Computed values

Crystal & Space group & System & Theory & Remark & Result \\
\hline
molybdenum silicide (MoSi$_2$) & #139 & C11b phase, under uniaxial tensile stress along [001] & DFT-r2SCAN & - & ΔV/V$_0$ at 1% tensile strain 0.7 %; ΔV/V$_0$ at 2.5% tensile strain 1.6 %; ΔV/V$_0$ at 5% tensile strain 3.3 %; ΔV/V$_0$ at 7.5% tensile strain 5.0 % \\
C & #227 & under uniaxial compression along [100], all other stress components relaxed & DFT-r2SCAN & - & volumetric strain (expansion positive) under 24% compressive strain -12.5 %; volumetric strain (expansion positive) under 26% compressive strain -12.7 %; volumetric strain (expansion positive) under 28% compressive strain -12.9 %; volumetric strain (expansion positive) under 30% compressive strain -12.9 % \\
cobalt silicide (CoSi$_2$) & #225 & fluorite-type structure, in uniaxial strain normal to (111), lateral lattice held & DFT-r2SCAN & - & ΔV/V$_0$ at 1.2% tensile strain 1.2 %; ΔV/V$_0$ at 3% tensile strain 3.0 %; ΔV/V$_0$ at 6% tensile strain 6.0 %; ΔV/V$_0$ at 9% tensile strain 9.0 %; ΔV/V$_0$ at 10.5% tensile strain 10.5 %; ΔV/V$_0$ at 11.2% tensile strain 11.3 % \\
gallium arsenide (GaAs) & #216 & (111) biaxial tension, equal in-plane strains, zero out-of-plane normal stress & DFT-r2SCAN & - & volumetric strain under a biaxial strain of 24% 42.4 % \\
Mo & Im-3m & in tension along [211], other stresses relaxed & DFT-r2SCAN & - & ΔV/V$_0$ at 15% tensile strain 5.5 %; ΔV/V$_0$ at 17.5% tensile strain 6.5 %; ΔV/V$_0$ at 20% tensile strain 7.1 %; ΔV/V$_0$ at 21.2% tensile strain 7.3 %; ΔV/V$_0$ at 22.5% tensile strain 7.0 % \\
Si & #227 & ordered As-for-Si substitution (1 per 32 Si sites), cell formula Si$_{31}$As, SG I$\bar{4}$3m, charge 0, tensile axis [111], other σ$_{ij}$ = 0 & DFT-r2SCAN & run without spin, though a magnetic state lies lower at the highest stress & ΔV/V$_0$ at 15% tensile strain 11.2 %; ΔV/V$_0$ at 17.5% tensile strain 13.4 %; ΔV/V$_0$ at 18.2% tensile strain 14.0 %; ΔV/V$_0$ at 18.8% tensile strain 14.6 %; ΔV/V$_0$ at 19.4% tensile strain 15.1 %; ΔV/V$_0$ at 20% tensile strain 15.7 % \\